DFT results

- asymmetric 41.0° grain boundary (1 -11 7)/(3 -3 1) (Σ57) in CsCl-type NiAl: PBEsol + Landauer transport (remark: the same calculation in r2SCAN missed its lab check on pure metals' clean boundaries; a form of nearly equal energy has another resistance) Sharvin-corrected specific resistance 0.988 fΩ m², mean reflection coefficient for electrons arriving from the (1 -11 7) grain 50.2 %, mean reflection coefficient for electrons arriving from the (3 -3 1) grain 51.1 %, Landauer conductance per unit cross-sectional area 0.5123 ×10¹⁵ S/m²
- gas-phase reaction Al(iPr-amd)(C2H5)2 → Al(iPr-amd)(C2H5) + C2H5, iPr-amd: N,N'-diisopropylacetamidinate: PBE0-D3(BJ) (remark: not checked against measurements) ΔrH(298 K) 319.6 kJ/mol, molar reaction entropy at 298 K, 1 bar 192 J/(mol K)
- titanium trialuminide (TiAl3) (I4/mmm, no. 139), one H atom captured by the Al monovacancy, energetically preferred site on the aluminum sublattice, hydrogen adjacent to 2 Ti and 2 Al: r2SCAN partial charge on hydrogen from Bader analysis -0.68 e, Bader atomic volume of hydrogen 7.6 Å^3
- amorphous In-Ga-Zn-O (In:Ga:Zn = 5:1:6), Zn atom (bonded to 4 O; 2.36 Å from the defect) at interstitial H (charge -1; as a hydroxyl; nearest metals Zn at 2.4 Å, Zn at 2.5 Å, In at 2.6 Å, In at 2.6 Å and In at 3.1 Å): r2SCAN (remark: not checked against measurements; a learned potential made the glass; it may ionize in a larger cell; metals trap two of the electrons, and in HSE06 such forms are almost never as stable as charge +1; includes a lasting rearrangement of the glass; without the cell's charged background, about 0.2 eV higher per unit of positive charge; with the core hole its sign may differ) initial-state Zn 1s core-level binding energy shift relative to the Zn average in the defect-free film 0.17 eV, initial-state zinc 1s core-electron binding energy minus that of the same atom without the defect -0.11 eV
- (001) face of bare monoclinic WO3, ordered monolayer of the carboxylic acid C19H38O2 (R-COOH → RCOO* + H*, R = octadecyl, H* on a surface anion): rev-vdW-DF2 (remark: this kind of calculation missed its lab check; at one density or more, protons moved, so the layer isn't quite the equation's product) more stable of the coverages 1.84 and 3.69 by energy per molecule 3.69 molecules/nm²
- SiCl4* → SiCl3* + Cl* on Cu(111): rev-vdW-DF2 (remark: this method missed its lab check) ETS − EIS, with the adsorbed reactant as initial state 0.79 eV, energy of the activated complex relative to the reactant in the gas phase 0.41 eV
- amorphous In-Ga-Zn oxide (In:Ga:Zn = 4:1:1), In atom (neighbours O at 2.07, 2.12, 2.13, 2.13 and 2.32 Å; nearest metal Zn at 3.10 Å; 4.06 Å from the defect) at an O vacancy (charge +1; the missing O was bonded to 2 In and 1 Ga; nearest metals In at 1.9 Å, In at 2.0 Å, Ga at 2.8 Å, In at 3.2 Å and In at 4.0 Å): r2SCAN (remark: not checked against measurements; a learned potential made the glass; it may ionize in a larger cell; this method's Ga and In couplings were 30 to 70% too small in two measured radicals; the isotropic part lacks core polarization; this form is never the stable one in HSE06) isotropic part of the ¹¹⁵In hyperfine tensor 121 MHz, principal ¹¹⁵In hyperfine coupling constant of least magnitude 118 MHz, intermediate-magnitude principal value of the ¹¹⁵In hyperfine tensor 119 MHz, principal hyperfine parameter Aii of ¹¹⁵In (largest in magnitude) 126 MHz
- alpha-aluminium oxide, C atom occupying an Al lattice site neighboring a C atom occupying an Al lattice site, charge -4, C1 symmetry, local vibrational mode: the 5th highest of 5, mostly of atoms other than the defect's C and C: r2SCAN normalized kinetic energy distribution (KED) weight in the mode for a neighboring O atom 1.31 Å away from the defect's C 0.38, fractional contribution to the mode kinetic energy from an Al atom in the neighbourhood of the defect 0.23, normalized kinetic energy distribution (KED) weight in the mode for a neighboring O atom 1.44 Å away from the defect's C 0.19, fraction of the mode's kinetic energy on the other of the two defect C atoms 0.04
- isolated neutral N–O atom pair, lowest-energy state found, with respect to the isolated atoms: scalar-relativistic Hartree-Fock (remark: not checked against measurements) interaction energy ΔE_int at 0.6 Å 70.67 eV, interaction energy ΔE_int at 0.7 Å 31.60 eV, interaction energy ΔE_int at 0.8 Å 12.88 eV, interaction energy ΔE_int at 0.9 Å 3.006 eV, interaction energy ΔE_int at 1 Å -1.200 eV
- TiH(NH)* dissociation into TiH* and NH* on the N/Ti-terminated TiN(100) surface: rev-vdW-DF2 (remark: this method missed its lab check) ETS − EIS, with the adsorbed reactant as initial state 2.52 eV
- decomposition of adsorbed HBr to Br and H adatoms over aluminum-terminated gamma-TiAl(110): r2SCAN+rVV10//rev-vdW-DF2 (remark: not checked against measurements; the slab's lower magnetic state isn't used) energy change of the surface reaction, each species adsorbed on its own -1.83 eV
- pristine aluminum (111) substrate, Zr atom (bonded to 4 Cl, and to 4 Al of the surface) of intact adsorbed ZrCl4, surface concentration Γ = 0.91 nm⁻²: RPBE ΔSCF on r2SCAN+rVV10 geometries (remark: not checked against measurements; less sure for a transition metal in a compound) ΔBE(Zr 3d5/2) vs. Zr bonded to 4 Cl in gas-phase ZrCl4, after adding the work function Φ of the adsorbate-free surface -4.79 eV